First-principles data

Crystal	Space group	Method	Remark	Result
Au2P2Sn	P-3m1	HSE06	-	N(E) within ~0.2 eV of EF 0.325 states/eV per atom
Br2I4Rb2W	I4/mmm	PBEsol	doubtful: a missing or small moment may come from starting with too little spin, or none	N(E) within ~0.2 eV of EF 1.044 states/eV per atom
Sr2VS4	I4/mmm	PBEsol	-	N(E) within ~0.2 eV of EF 0.399 states/eV per atom; degree of spin polarisation around EF 72.32 %; maximum spin magnetic moment on a single atom 0.600 μB
NbRh3	P6_3/mmc	HSE06	-	N(E) within ~0.2 eV of EF 0.492 states/eV per atom